Computed values

Calculations on [HfF2(OH)4]²⁻ dissolved in water (octahedral, singlet) with B3LYP-D4/C-PCM with no outer waters yield a bond distance between Hf and F of 2.070 Å, a shortest Hf–OH bond length of 2.089 Å and a longest Hf–OH bond of 2.106 Å.